Compound	Space group	Case	Method	Remark	Result	measured
tetragonal Ag$_{2}$KSbSe$_{4}$	#121	biaxially strained by +1% in the (100) plane, cell otherwise fixed	r2SCAN-L	-	calculated smallest direct gap 0.376 eV	-
SrRhGa	P4/nmm	+1.5% biaxial strain in the (001) plane	HISS	-	lowest optical phonon at the zone centre (negative if imaginary) 92.27 cm⁻¹	-
tetragonal ZnHg$_{2}$Se$_{2}$Te	#119	-	LMBJ	-	hole mass (harmonic mean over directions) 0.160 m_e	-
monoclinic PbTl$_{2}$I$_{4}$	#12	-	GGA-PBEsol	-	mean electron mass 0.22 m_e	-
Li2CaPbBr6	R3	-	r²SCAN	-	hole mass (harmonic mean over directions) 1.764 m_e	-
monoclinic In$_{3}$Zr$_{6}$C$_{2}$As	#8	-	r²SCAN	-	energy of formation -0.76 eV/atom	-
trigonal Cu$_{2}$Cd$_{2}$Ca$_{3}$As$_{4}$	#164	-	HLE17	-	mean electron mass 0.09 m_e	-
cubic PdLaAs	#216	at the lattice parameters of LaPdSb	B1WC	-	calculated band gap 0.92 eV	-
cubic lithium hexahydridoplatinate(IV)	#225	biaxially strained by +2.4% in the (001) plane	GGA-PBEsol	-	volume 8.2 Å³/atom	-
trigonal Al$_{2}$PAs	#156	-	r²SCAN	-	volume 21.7 Å³/atom	-
triclinic Pt$_{4}$I$_{3}$Br$_{5}$	#1	-	GGA-PBEsol	-	calculated band gap 1.08 eV	-
cubic Zr2C	Fd-3m	-	rMS-RPBEl	-	density of states within about 0.4 eV of the Fermi level 0.410 states/eV per atom	-
tetragonal hafnium dioxide	#137	under +1.8% shear between [001] and [110]	M06-2X	-	calculated smallest direct gap 9.373 eV	unstrained HfO2 (phase not stated): smallest direct gap 5.9 eV
rhombohedral Cd$_{7}$STe$_{6}$	#166	-	LDA	-	calculated band gap 0.00 eV	-
tetragonal ReRb$_{2}$CsO$_{4}$	#82	-	r2SCAN+rVV10	-	volume 21.3 Å³/atom	-
orthorhombic GaInO$_{3}$	#36	+1.5% uniaxial deformation along [100]	MACE-MPA-0+D3(BJ) (machine-learned potential)	without LO-TO splitting	top optical phonon 662 cm-1	-
tetragonal SnCdS$_{2}$	#123	-	GGA-PBEsol	-	density of states within about 0.2 eV of the Fermi level 0.192 states/eV per atom; mean Fermi velocity 6.625 10⁵ m/s	-
KSbF6	R-3	-	GGA-PBEsol	without LO-TO splitting	top optical phonon 615 cm-1	-
D03 triiron silicide	-	-2.4% uniaxial deformation along [110]	HSE	without LO-TO splitting	top optical phonon 336 cm-1	-
orthorhombic TiZrHf$_{2}$N$_{4}$	#25	-	optB86b-vdW	-	density of states within about 0.2 eV of the Fermi level 0.351 states/eV per atom	-
tetragonal BiMgRb	#129	-	r²SCAN	-	volume 36.0 Å³/atom	-
Na2AgCuSe2	P-6m2	-	PET-OMat-S (machine-learned potential)	-	shear modulus (Hill average) 13.95 GPa; Young's modulus (Hill average) 36.66 GPa; elastic constant C11 90.50 GPa; elastic constant C12 53.25 GPa; elastic constant C13 16.05 GPa; elastic constant C33 25.26 GPa	-
orthorhombic Al$_{2}$PdPt$_{2}$Zr$_{3}$Mg	#38	-	GGA-PBEsol	-	volume 17.7 Å³/atom	-
Li2SiF6	P-31m	-	SevenNet-0 (machine-learned potential)	without LO-TO splitting	top optical phonon 624 cm-1	-
tetragonal NbNaK$_{2}$Se$_{4}$	#121	-	AM05	-	energy of formation -1.10 eV/atom	-
tetragonal In$_{2}$PBi	#122	-	GGA-PBEsol	-	volume 30.9 Å³/atom	-
SnGeSeTe	R3m	+3% biaxial strain in the (0001) plane	HSE	-	calculated smallest direct gap 0.719 eV	-
tetragonal InHfSc$_{2}$C	#123	-	LDA	-	volume 17.5 Å³/atom	-
Ge2O3	R-3	-	r2SCAN+rVV10	-	mean electron mass 1.12 m_e	-
Sc2PSe	P4/mmm	-	TM	-	energy of formation -1.65 eV/atom	-
orthorhombic scandium monogermanide	#63	biaxially strained by +0.8% in the (001) plane	GGA-PBEsol	-	calculated band gap 0.00 eV	-
trigonal Th$_{2}$NAsO	#156	biaxially strained by +1.5% in the (0001) plane, cell otherwise fixed	GGA-PBEsol	doubtful	mean electronic relative permittivity 9.885; long-wavelength refractive index (mean over directions) 3.144	-